DFT results

[r²SCAN+rVV10] Ni2 Ru4 Ti1 V1 (space group Cmmm): volume = 12.7 Å³ per atom
[MACE-MPA-0 (machine-learned potential)] Al2 Cu4 Ru1 (space group I4mm): volume = 13.1 Å³ per atom
[PBEsol] Y4Ni3Ga (space group Pmm2): volume = 20.2 Å³ per atom
[r2SCAN] Al1 Ge2 In2 Rh1 Y3 (space group Ama2): volume = 21.1 Å³ per atom
[PBEsol] Cd1 Na1 Rb1 Se1 Te1 (space group Ama2): volume = 32.2 Å³ per atom
[MACE-MPA-0 (machine-learned potential)] IrPt2Al4 (space group C2/m): volume = 15.5 Å³ per atom
[SevenNet-0 (machine-learned potential)] HfZr3InBi (space group Amm2): volume = 23.2 Å³ per atom
[r²SCAN+D3(BJ)] Ag1 Br6 Cu1 Ir1 (space group R3): volume = 25.1 Å³ per atom
[PET-MAD-S 1.6+D3(BJ) (machine-learned potential)] Ba4SiCl4 (space group C2/m): volume = 39.3 Å³ per atom
[PET-OMAD-S (machine-learned potential)] MgAs2 (space group Cmce): volume = 21.2 Å³ per atom
[r2SCAN] Cd2 Hg1 S1 Te2 (space group I4̄m2): volume = 31.8 Å³ per atom
[r2SCAN] Ca1 K1 P1 (space group P4/nmm): volume = 31.4 Å³ per atom